Simulation summary

Ba₂Pt₃Zn₆(101̄0) surface (P6̄2m, no. 189) (film 6.8 angstroms in thickness) was studied in HISS, where its WF equals 2.6 eV.

Within LDA, VNiGa(112̄0) surface (P6₃/mmc, no. 194) (film 8.2 angstroms in thickness) is found to have a WF of 5.1 eV.

Within r²SCAN, HfZrMoZn(110) surface (P4mm, no. 99) (film 7.1 angstroms in thickness) is found to have a WF of 4.3 eV.

A thin (101̄0)-oriented layer of SrAl (approx. thickness 12 Å, Ga instead of the outermost Al) was studied in HISS+SOC, where its WF equals 2.7 eV.

Sc₃RhNi₂Sn₃(101̄0) surface (P6̄2m, no. 189) (film 18.8 angstroms in thickness) was studied in GGA-PBEsol, where its WF equals 3.8 eV.

NiAgCu₄(101̄0) surface (P3̄m1, no. 164) (film 9.0 angstroms in thickness) was studied in HISS (remark: doubtful), where its WF equals 4.3 eV.

MnTiVS₄(010) surface (Cm, no. 8) (film 8.1 angstroms in thickness) was studied in GGA-PBEsol (remark: doubtful), where its WF equals 5.0 eV.

Sr₂CaAu(010) surface (Pnma, no. 62) (film 10.3 angstroms in thickness) was studied in r2SCAN+SOC, where its WF equals 2.6 eV.

Au₃Sb₂(0001) surface (P3̄m1, no. 164) (film 8.2 angstroms in thickness) was studied in r²SCAN, where its WF equals 4.4 eV.

A thin (110)-oriented layer of Ca₃Pd₂Au (film thickness ~7 Å) was studied in r²SCAN, where its WF equals 3.1 eV.

Within LDA, Ti₃Ga(111) surface (Pm3̄m, no. 221) (film 11.5 angstroms in thickness) is found to have a WF of 4.5 eV.

Within r²SCAN, TaWMo₄Al₂(112̄0) surface (R3̄m, no. 166) (film 8.9 angstroms in thickness) is found to have a WF of 4.6 eV.

Within HSE, Fe₂Al(100) surface (I4/mmm, no. 139) (film 7.2 angstroms in thickness) is found to have a WF of 3.6 eV.

A (001) film of Pt2Cu (about 11 Å thick, with Pd for the outermost Pt) was studied in vdW-DF3-opt1, where its WF equals 5.4 eV.

Within HSE, a thin (112̄0)-oriented layer of ordered YAs₀.₅Sb₀.₅ (~8 Å thick, indexed on the ordered crystal's axes, outermost Y replaced by La) is found to have a WF of 3.0 eV.

Within GGA-PBEsol, a thin (110)-oriented layer of RuCo₂Al (approx. thickness 8 Å, Ga instead of the outermost Al) is found to have a WF of 4.9 eV.